* Rb2NbCl4F2 (C2/m): r2SCAN+rVV10 effective mass of holes in the b direction 46 m0
* Ta2Pd3S8 (Pbam): r²SCAN a-axis hole mass m$_{h}$,a 1.1 m0, hole effective mass along [001] 1.2 m0, effective mass of holes in the b direction 1.8 m0
* trigonal SrPtUO$_{6}$ (P-31c, no. 163): r²SCAN m* of holes parallel to the (001) plane 2.0 m0, hole effective mass along [001] 2.2 m0
* monoclinic K$_{3}$Pm$_{2}$TmTe$_{6}$ (C2/m, no. 12): r2SCAN+rVV10 a-axis hole mass m$_{h}$,a 0.38 m0, effective mass of holes in the b direction 0.38 m0, m$_{h}$* (⊥ ab plane) 2.2 m0